According to ωB97M-V//ωB97X-D3(BJ), dissociative ionization of gas-phase SiClBr2I by electron impact to give SiClBrI⁺ + Br + 2e⁻ (remark: not checked against measurements) has a thermochemical threshold energy at 0 K of 11.21 eV.
According to PBE0-D3(BJ)//ωB97X-D3(BJ), the gas-phase dissociative ionization e⁻ + CrO2H2 → CrO2H⁺ (rearranged) + H + 2 e⁻ (remark: not checked against measurements; the double hybrid and the other functionals disagree) has a thermochemical threshold energy at 0 K of 9.10 eV.
According to ωB97M-V//ωB97X-D3(BJ), the gas-phase dissociative ionization e⁻ + MoCl4(NCMe) → MoCl4⁺ + MeCN + 2 e⁻ (NCMe: acetonitrile) (remark: not checked against measurements) has a thermochemical threshold energy at 0 K of 9.79 eV.
According to ωB97M-V//ωB97X-D3(BJ), electron-impact ion-pair formation from gas-phase TiF4(PH3) giving TiF3(PH3)⁺ and F⁻ (remark: not checked against measurements) has a thermochemical threshold energy at 0 K of 9.47 eV.
At the B2GP-PLYP-D3(BJ)//ωB97X-D3(BJ) level, the gas-phase dissociative electron attachment e⁻ + SnH2(tBu) → SnH(tBu) + H⁻ (remark: not checked against measurements) shows a thermochemical threshold energy at 0 K of 1.43 eV.
At the PBE0-D3(BJ)//ωB97X-D3(BJ) level, I⁻ formation via the gas-phase ion-pair process BiI + e → I⁻ + Bi⁺ + e (remark: not checked against measurements; an atom's spin-orbit lowering may be too small) shows a thermochemical threshold energy at 0 K of 6.62 eV.
At the ωB97M-V//ωB97X-D3(BJ) level, the gas-phase DEA process e⁻ + Ru(NH2) → Ru + NH2⁻ (remark: not checked against measurements; an atom's spin-orbit lowering may be too small) shows a thermochemical threshold energy at 0 K of 2.15 eV.
At the CCSD(T)//ωB97X-D3(BJ) level, the gas-phase dissociative ionization e⁻ + nPrCOOH → CH2C(O)OH⁺ (rearranged) + C2H5 + 2 e⁻ (parent molecule: butyric acid) shows a thermochemical threshold energy at 0 K of 11.78 eV.
At the B2GP-PLYP-D3(BJ)//ωB97X-D3(BJ) level, the gas-phase dissociative electron attachment e⁻ + SbBr2(NH2) → SbBr2 + NH2⁻ (remark: not checked against measurements) shows a thermochemical threshold energy at 0 K of 2.11 eV.
According to B2GP-PLYP-D3(BJ)//ωB97X-D3(BJ), the Ru(C6H6)⁺ + C6H6 + 2e⁻ channel in electron ionization of gas-phase Ru(C6H6)2 (remark: not checked against measurements) has a thermochemical threshold energy at 0 K of 8.76 eV.
At the B2GP-PLYP-D3(BJ)//ωB97X-D3(BJ) level, the gas-phase ion-pair formation e⁻ + AlH2(NHMe) → AlH2⁻ + NHMe⁺ (rearranged) + e⁻ (remark: not checked against measurements) shows a thermochemical threshold energy at 0 K of 9.36 eV.
At the ωB97M-V//ωB97X-D3(BJ) level, the gas-phase dissociative ionization e⁻ + Ti(NH2)2(NMe2)2 → Ti(NH2)(NMe2)2⁺ + NH2 + 2 e⁻ (remark: not checked against measurements) shows a thermochemical threshold energy at 0 K of 9.60 eV.
At the ωB97M-V//ωB97X-D3(BJ) level, the gas-phase ion-pair formation e⁻ + GeMe2F → GeMeF⁺ + CH3⁻ + e⁻ (remark: not checked against measurements) shows a thermochemical threshold energy at 0 K of 10.55 eV.
At the CCSD(T)//ωB97X-D3(BJ) level, electron-impact ion-pair formation from gas-phase RuOCl2 giving RuOCl⁺ and Cl⁻ (remark: not checked against measurements; some of this molecule's thresholds have a large triples correction; a ground state's spin is unsure; spin-contaminated) shows a thermochemical threshold energy at 0 K of 9.01 eV.
At the ωB97M-V//ωB97X-D3(BJ) level, electron-impact ion-pair formation from gas-phase ZrCl4(OH2) giving ZrCl3(OH2)⁺ and Cl⁻ (remark: not checked against measurements) shows a thermochemical threshold energy at 0 K of 7.59 eV.
At the CCSD(T)//ωB97X-D3(BJ) level, the CH3⁺ + CH2 + 2e⁻ channel in electron ionization of gas-phase C2H5 (parent molecule: ethyl radical) (remark: not checked against measurements) shows a thermochemical threshold energy at 0 K of 14.01 eV.
At the ωB97M-V//ωB97X-D3(BJ) level, the gas-phase dissociative electron attachment e⁻ + ReO2H → Re(O)H + O⁻ (remark: not checked against measurements; a ground state's spin is unsure) shows a thermochemical threshold energy at 0 K of 5.15 eV.
At the r²SCAN-D4//ωB97X-D3(BJ) level, the gas-phase dissociative electron attachment e⁻ + PCl2(OiPr) → PCl2⁻ + OiPr (remark: not checked against measurements) shows a thermochemical threshold energy at 0 K of 2.14 eV.
According to PBE0-D3(BJ)//ωB97X-D3(BJ), the gas-phase ion-pair formation e⁻ + Ru(CO)3(NCMe) → Ru(CO)3⁻ + MeCN⁺ + e⁻ (NCMe: acetonitrile) (remark: not checked against measurements) has a thermochemical threshold energy at 0 K of 11.44 eV.
At the PBE0-D3(BJ)//ωB97X-D3(BJ) level, the gas-phase dissociative electron attachment e⁻ + WO2(OMe) → WO(OMe) + O⁻ (remark: not checked against measurements) shows a thermochemical threshold energy at 0 K of 5.69 eV.
At the B2GP-PLYP-D3(BJ)//ωB97X-D3(BJ) level, the gas-phase dissociative ionization e⁻ + Ir(acac)3 → Ir(acac)2⁺ + acac + 2 e⁻ (acac: acetylacetonato) (remark: not checked against measurements) shows a thermochemical threshold energy at 0 K of 10.42 eV.
At the ωB97M-V//ωB97X-D3(BJ) level, the gas-phase dissociative electron attachment e⁻ + SiCl3(OPh) → SiCl2(OPh)⁻ + Cl (remark: not checked against measurements) shows a thermochemical threshold energy at 0 K of 1.98 eV.
At the B2GP-PLYP-D3(BJ)//ωB97X-D3(BJ) level, the gas-phase dissociative electron attachment e⁻ + HNsBu2 → CH3CHNHCH(CH3)CH2CH3 + C2H5⁻ (parent molecule: di-sec-butylamine) (remark: not checked against measurements) shows a thermochemical threshold energy at 0 K of 3.57 eV.
At the r²SCAN-D4//ωB97X-D3(BJ) level, the gas-phase dissociative electron attachment e⁻ + SiH(NiPr2) → Si(NiPr2) + H⁻ (remark: not checked against measurements) shows a thermochemical threshold energy at 0 K of 2.39 eV.